1. trigonal Y2ScTl9 in P-3m1: DFT-LDA DOS within ~0.4 eV of EF 0.513 states/eV per atom
2. tetragonal Cu2AlInSe4 in I-4: PET-OMAD-S (machine-learned potential) elastic Debye temperature θD 243.6 K
3. calcium fluoride, thin film exposing the (010) face, about 8 Å thick, with Br for the outermost F: r2SCAN+D3(BJ) computed minimum vertical band gap 2.829 eV
4. trigonal In5AlN6(10-10) surface in P31m, 10.4 Å film: GGA-PBEsol average nearest-neighbor distance 2.022 Å, slab thickness between the outermost nuclei 8.988 Å, smallest interatomic separation 1.875 Å
5. orthorhombic In2BAs3(100) surface in Imm2, 5.9 Å film: RPBE E_vac − E_CBM 4.34 eV
6. hexagonal HfSiC2(11-20) surface in P63mc, 6.6 Å film: DFT-LDA (remark: doubtful: it includes the strain energy of another functional's geometry) surface energy γ 1.79 J/m²
7. LaYP2O8 in I-4m2, neutral P vacancy (site 1 of 2), 36-atom cell, from the pure elements: GGA-PBE (remark: doubtful: it includes the strain energy of another functional's geometry) formation energy 11.70 eV
8. rhombohedral PdPtTe2(11-20) surface in R3m, 8.0 Å film: revPBE DOS within ~0.2 eV of EF 0.680 states/eV per atom